formula  symmetry  method  remark  energy of mixing from ZnHfO3 and ZnGeO3 in the R3c structure [meV/atom]
Zn2HfGeO6  R3  PBE  doubtful: it includes the strain energy of another functional's geometry  -5.574